Simulation summary

Br2 I1 Tl1 [C2/m] by r²SCAN+rVV10 => calculated VBM–CBM gap 1.8 eV